DFT results

formula  space group  system  functional  result
CaMoAsO6  No. 149  on the lattice of BaMoAsO6  vdW-DF2  electronic DOS in a window of about ±0.2 eV centered on the Fermi energy 0.442 states/eV per atom
CdTl4Sb4Te  No. 160  -  GGA-PBEsol  Hill-averaged shear modulus GH 14.13 GPa; E_VRH 37.54 GPa; elastic stiffness constant C11 59.03 GPa; elastic stiffness constant C12 28.20 GPa; elastic stiffness constant C13 23.06 GPa; elastic stiffness constant C33 61.02 GPa
Al2PAsO8  No. 65  +3.6% shear strain between [001] and [100]  mTASK  computed E_gap 3.75 eV
magnesium tin selenide (MgSnSe2)  No. 166  -  PET-OMAD-S (machine-learned potential)  average lattice thermal conductivity at 300 K 1.984 W/m·K; in-plane (⊥ c) lattice thermal conductivity at 300 K 1.842 W/m·K; lattice contribution to the c-axis thermal conductivity at 300 K 2.268 W/m·K; κl,avg (300 K, no isotope scattering) 2.010 W/m·K